## Si, migration of the Ti interstitial, path: the lowest for long-range travel, charge +1
hybrid DFT (HSE06) results
remark: the same calculation in r2SCAN missed its lab check
ΔV$_{m}$ (> 0 if the migration barrier rises under compression): 8.8 Å3
strain derivative of the migration barrier for biaxial strain in the (001) plane (tensile positive), minimum over orientations: -73 meV/%
maximum ∂E$_{m}$/∂ε$_{biax}$ over orientations, (001) plane, tensile strain positive: -65 meV/%
min. dE_m/dε over orientations (uniaxial stress ∥ [110], tensile ε > 0): -76 meV/%
max. dE_m/dε over orientations (uniaxial stress ∥ [110], tensile ε > 0): 8 meV/%

## interstitial H near the interface of amorphous Hf0.5Zr0.5O2 on amorphous SiO2, 4.5 Å into the amorphous Hf0.5Zr0.5O2 from interface 1, bonded to 1 O at charge +2, bonded to 1 Hf + 1 Zr at charge -2
hybrid DFT (HSE06) results
remark: one site in one model; its depth differs with its charge; this method missed its lab check
(+1/-1) charge transition level above the VBM of amorphous Hf$_{0.5}$Zr$_{0.5}$O$_{2}$: 3.93 eV
(+1/-1) charge transition level below the CBM of amorphous Hf$_{0.5}$Zr$_{0.5}$O$_{2}$: 1.38 eV
(+1/-1) charge transition level above the VBM of amorphous SiO$_{2}$: 4.64 eV
(+1/-1) charge transition level below the CBM of amorphous SiO$_{2}$: 2.84 eV

## near-interface N vacancy in Si$_{4}$O$_{5}$N$_{2}$/Si(001), 1.0 Å from interface 2 in a-Si$_{4}$O$_{5}$N$_{2}$, coordinated by 3 Si
DFT (r2SCAN) results
remark: one site in one model; shallow levels aren't counted; the defect moves or rebonds away from this site
stable charge state at the Si VBM: 1 e
stable defect charge at the n-type limit of the Si gap (E$_{F}$ = E$_{CBM}$): 0.00 e

## free pair of neutral lithium and mercury atoms, lowest electronic state found, interaction energy divided by the bare nuclear Coulomb repulsion
scalar-relativistic r2SCAN results
remark: not checked against measurements
Coulomb screening factor for atoms 2.6 Å apart: -0.000128

## amorphous InGaZnO$_{4}$ generated with a cooling rate of 3 K/ps, O atom (of a hydroxyl; neighbours Zn at 2.13 Å (which has 5 O), In at 2.21 Å (5 O), In at 2.49 Å (6 O); H at 0.970 Å; 0.97 Å from the defect) at interstitial H (charge +1; as a hydroxyl; nearest metals Zn at 2.4 Å, Zn at 2.5 Å, In at 2.6 Å, In at 2.8 Å and Ga at 3.3 Å)
r2SCAN with a full core hole results
remark: such values missed their lab check; a learned potential made the glass
ΔE$_{onset}$ (O K-edge XAS, relative to the same atom without the defect): 2.03 eV
O K-edge XAS spectral centroid relative to that of the same atom in the absence of the defect: 0.76 eV

## CH$_{3}$CNCH$_{2}$ on Al/Rh-terminated RhAl(110)
rev-vdW-DF2 results
r(C–C) within the adsorbate: 1.50 Å

## atomic N adsorbed on TiN(111), with a full layer of O in the places of the next N, coverage 1.08 per nm²
r2SCAN+rVV10 results
remark: an idealized termination; a bond of the surface opens
distortion energy of the surface on adsorption: 4.41 eV
interaction energy between the distorted adsorbate and distorted surface: -6.27 eV
ΔE$_{c}$,nl on adsorption (nonlocal dispersion term): 0.03 eV
ΔZPE_ads: 0.11 eV
highest harmonic ν̃ of the adsorbate: 1085 1/cm

## PH$_{3}$/monolayer MoS$_{2}$, freestanding, adsorbed without dissociation, 0.72/nm²
r2SCAN+rVV10 results
remark: not checked against measurements
binding energy to the surface (negative if bound): -0.18 eV